Li$_5$Pt in P4/mmm by r2SCAN → lowest optical-branch frequency at the BZ center (negative for an imaginary mode) 91.18 cm-1
Al$_3$Co$_2$Ni in P4/mmm by MS2 → electronic density of states near the Fermi level (within about 0.2 eV) 0.556 states/eV per atom
GeTe$_2$ (germanium ditelluride) in P4$_1$2$_1$2 by PBEsol0 → calculated minimum direct band gap 2.268 eV
NiSbV in F$\bar{4}$3m, external pressure of 2.5 GPa by PBEsol → V/N 16.1 Å^3/atom
Au$_4$InPd in P$\bar{1}$ by HSEsol → calculated electronic band gap 0.00 eV
AsNTi$_2$ in R3m by PBEsol → formation energy -1.41 eV/atom
Br$_2$Cl$_4$InRbSn in C2 by r2SCAN (remark: doubtful) → reciprocal of the direction-averaged inverse hole effective mass 2.669 m₀
Se$_7$TaY$_3$ in Cmcm by r2SCAN+D3(BJ) (remark: doubtful) → CBM effective mass 0.50 m₀
BaNbO$_8$P$_2$ in C2/m, +2.25% strain applied along the [100] axis by OFR2 (remark: doubtful: a missing or small moment may come from starting with too little spin, or none) → electronic density of states near the Fermi level (within about 0.4 eV) 0.498 states/eV per atom
GaInN$_4$Sc$_2$ in P2/m by PBEsol on HSE06 bands + spin-orbit coupling → mean mobility of electrons over crystal directions at room temperature 139.9 cm2/V·s, direction-averaged hole drift mobility at room temperature 72.44 cm2/V·s
Ba$_2$LaNbO$_6$ in R$\bar{3}$, (0001) biaxial strain, ε = +0.8% by r2SCAN (remark: without LO-TO splitting) → highest optical phonon frequency at Γ 755 cm-1
RbLi2Sb in Amm2 by SevenNet-0 (machine-learned potential) → V/N 30.1 Å^3/atom
AsCu$_4$ in I4/m by PET-OMAD-S (machine-learned potential) → formation energy 0.04 eV/atom
Br$_6$SrTh in R$\bar{3}$, lattice fixed to that of SrThCl$_6$ by SG4 (remark: without LO-TO splitting) → highest optical phonon frequency at Γ 190 cm-1
BaPtO3 in P63mc by PBEsol → formation energy -1.61 eV/atom
GaLa$_3$O in Pm$\bar{3}$m by PBEsol → V/N 24.1 Å^3/atom
Ag$_2$BiBr$_2$I$_4$Tl in P1 by PBEsol → calculated electronic band gap 1.91 eV
Br$_2$K in C2/m, (100) biaxial strain, ε = +1.5% by PBEsol → V/N 40.9 Å^3/atom
MgN$_4$NiTh$_2$ in Pmm2 by SCAN → calculated electronic band gap 0.00 eV
As$_2$In$_6$N$_3$P in P31m, external pressure of 8 GPa by r2SCAN → volumetric strain -7.806 %
AlAuCdS$_3$ in Cm by TASK (remark: doubtful) → reciprocal of the direction-averaged inverse hole effective mass 0.594 m₀
CsPRb$_2$ in Fm$\bar{3}$m by MS2 → calculated minimum direct band gap 1.618 eV
AgI$_6$LaNa$_2$ in P$\bar{3}$m1 by HSE06 → calculated electronic band gap 3.81 eV
TiMo2 in Fd-3m by BLYP (remark: without LO-TO splitting) → highest optical phonon frequency at Γ 341 cm-1